r2SCAN+D3(BJ)-ATM predicts that AgAl<sub>3</sub>Cu<sub>2</sub>S<sub>6</sub> (space group C2, No. 5) (remark: doubtful: it includes the strain energy of another functional's geometry) has an energy of mixing from CuAlS2 and AgAlS2 in the P-4m2 structure of 13.30 meV/atom.